Computed values

According to HSE06, zinc-blende ZnS in F$\bar{4}$3m has a calculated band-gap energy of 3.5 eV. As measured, ZnS (F-43m) has a band gap of 3.8 eV (cubic, single crystal).